Calculated properties

With r²SCAN, we obtain for Al diffusion in fcc Ir along the Σ3 (112) symmetric tilt grain boundary with tilt axis [1$\bar{1}$0] (remark: this method missed its lab check; may depend on the cell's width) an activation energy in the easiest direction minus the bulk value of -1.12 eV and an activation energy in the easiest direction minus the bulk value, plus the segregation energy of -1.23 eV.
With r²SCAN, we obtain for Mo diffusion along the coincidence interface of Ru(0001) with O-terminated α-quartz SiO2(0001) (lattices matched 13:4 by surface cells, in-plane rotation 13.9°, SiO$_{2}$ lattice strained to fit by -0.9% and -0.9%) (remark: this method missed its lab check; an idealized interface; metastable, as the host can rebuild around the defect; a lower path may exist) an activation energy in the easiest direction minus the bulk value of -1.89 eV and an activation energy in the easiest direction minus the bulk value, plus the segregation energy of -3.08 eV.
Calculations on Si self-diffusion along the Σ9 (221)[1-10] symmetric tilt grain boundary in diamond-cubic Si (q = 0) with DD-PBE0 (remark: not checked against measurements; not relaxed in its magnetic state) yield an activation energy in the easiest direction minus the bulk value of -0.93 eV.